First-principles data

rhombohedral ZrSe₂ (space group R3̄m), at p = 3 GPa
functional: CHGNet 0.3.0+D3(BJ) (machine-learned potential)
cell volume per atom: 23.1 Å³ per atom

rhombohedral BaPdZn₂ (space group R3̄m)
functional: r2SCAN+SOC
cell volume per atom: 24.1 Å³ per atom

rhombohedral CsRbSn₂O₃ (space group R3̄m)
functional: GGA-PBEsol
bulk elastic modulus: 24 GPa

orthorhombic In₅PAs₂Sb₂ (space group Imm2), sheared by +1.2% between the [100] and [001] axes
functional: SCAN0
remark: doubtful: the step to a band edge, which was taken from another method's bands, may not hold here
calculated bandgap: 0.88 eV